First-principles data

- rhombohedral Cu3Se2 [R32], at the lattice parameters of Pd3Se2: HSE06 hybrid DFT near-Fermi-level density of states (DOS, window half-width ≈ 0.2 eV) 0.815 states/eV per atom
- orthorhombic Ba2ZnCd3Ge4 [C222], at the lattice parameters of Ba2MgCd3Ge4: DFT (PBEsol) (remark: doubtful) near-Fermi-level density of states (DOS, window half-width ≈ 0.2 eV) 0.380 states/eV per atom
- orthorhombic NbZr2TiN4 [Pmm2], at the lattice parameters of HfZr2TiN4: r2SCAN meta-GGA near-Fermi-level density of states (DOS, window half-width ≈ 0.2 eV) 0.368 states/eV per atom
- YRhP [P-62m]: MS-PBEl near-Fermi-level density of states (DOS, window half-width ≈ 0.2 eV) 0.671 states/eV per atom
- Hf2TiRh [P4/mmm], on the lattice of Hf2MnRh: r2SCAN+rVV10 near-Fermi-level density of states (DOS, window half-width ≈ 0.2 eV) 1.083 states/eV per atom, mean Fermi speed 3.189 10⁵ m/s
- trigonal Mo3S5Te [P3m1]: GFN1-xTB (tight binding) (remark: doubtful: it relaxed to a cell whose proportions differ from the given one's by over 8%) near-Fermi-level density of states (DOS, window half-width ≈ 0.2 eV) 0.540 states/eV per atom, G_Hill 28.53 GPa, polycrystalline Young's modulus (Hill) 72.38 GPa, C11 101.9 GPa, C12 14.54 GPa, C13 32.33 GPa
- tetragonal SmSb2O4Br [P4/mmm]: DFT (PBEsol) near-Fermi-level density of states (DOS, window half-width ≈ 0.2 eV) 0.767 states/eV per atom, electron spin polarization in an energy window around E_F 99.95 %, G_Hill 43.65 GPa, polycrystalline Young's modulus (Hill) 110.1 GPa, C11 172.8 GPa, C12 94.24 GPa
- cubic Pd7Cd [Fm-3m], +1.2% [110] uniaxial strain: HISS near-Fermi-level density of states (DOS, window half-width ≈ 0.2 eV) 0.918 states/eV per atom, strain energy -0.293 meV per atom, axial stress under uniaxial loading (tensile positive) -0.769 GPa
- rhombohedral BaLa2Ru [R3m]: r2SCAN meta-GGA near-Fermi-level density of states (DOS, window half-width ≈ 0.2 eV) 0.755 states/eV per atom, mean Fermi speed 2.812 10⁵ m/s
- Bi2Te3-type In2Te3 [R-3m], +1.2% uniaxial strain along [0001]: rVV10 near-Fermi-level density of states (DOS, window half-width ≈ 0.2 eV) 0.330 states/eV per atom, strain energy 0.485 meV per atom, axial stress under uniaxial loading (tensile positive) 0.393 GPa
- Ti2RuZn [P4/mmm], +1% uniaxial strain along [001]: MS1 near-Fermi-level density of states (DOS, window half-width ≈ 0.2 eV) 0.386 states/eV per atom, mean Fermi speed 3.119 10⁵ m/s, strain energy 0.437 meV per atom, axial stress under uniaxial loading (tensile positive) 1.136 GPa
- LaMgNi2Ga2 [P-3m1], at 9 GPa: r2SCAN+rVV10 near-Fermi-level density of states (DOS, window half-width ≈ 0.2 eV) 0.527 states/eV per atom